Formula  Space group  System  Method  Result
Ni3MoGe2Si2  No. 6  cell parameters taken from CoNi3Ge2Si2  PBEsol  average nearest-neighbor distance ⟨dNN⟩ 2.300 Å; average of the 10 shortest interatomic distances from the Mo site 2.551 Å
bismuth trichloride  -  2D form  HSE06@PBE  calculated bandgap 4.33 eV
GaB3N2As2  P3m1  -  rev-vdW-DF2  average volume per atom 13.0 Å³/atom
Pb2SSe  No. 10  -  PBEsol  shortest Se–X distance (X in the first shell) 3.023 Å; distance from Se to its farthest first-shell neighbor 3.052 Å
TaWMo  Fmm2  -1.6% biaxial strain in the (001) plane  PET-OMat-S (machine-learned potential)  E_strained − E_unstrained 9.761 meV per atom; average of the two in-plane principal stresses (tension taken as positive) -6.066 GPa
AlGaInP3  No. 156  (0001) in-plane biaxial strain of +1%  AM05  calculated lowest direct band-gap energy E_dir 1.067 eV
Ni2CoFe  No. 47  -  revPBE  average DOS within approximately ±0.2 eV of the Fermi level 0.801 states/eV per atom; average Fermi velocity 3.087 10⁵ m/s; spin polarisation near the Fermi level -61.94 %; maximum local spin moment 2.670 Bohr magnetons
TiAl2SrO6  No. 121  -  AM05  electron band mass 1.33 m₀